{"formula": "ScBiLu2S6", "sg": "C2/m, no. 12", "xc": "r2SCAN+rVV10", "computed direct gap Eg^dir [eV]": 2.24}
{"formula": "(11-1) Pd3NiSi4 surface", "sg": "Pm, no. 6", "case": "no spin", "xc": "DFT-r2SCAN", "γ_surf [J/m²]": 1.40}